- orthorhombic Zr₃WRe₅(010) surface [Cmcm]: DFT-r2SCAN surface energy 2.8 J/m2
- BaNi2P4 [Cccm], (001) surface, no spin: DFT-PBEsol surface energy 0.8 J/m2